Computed values

[r2SCAN meta-GGA] A15 niobium-germanium, ISPIN = 1: crystallographic density Dx = 8.56 g/cm³, atomization energy per atom = 6.13 eV/atom, density of states at the Fermi level = 1.603 per eV per atom; vs lab value: Nb3Ge (β-W type, Pm-3n): density = 8.47 g/cm³ (X-ray density)
[r²SCAN+rVV10] Li26AgBi9 [P-62m]: shear elastic modulus = 23.2 GPa, modulus of elasticity = 54 GPa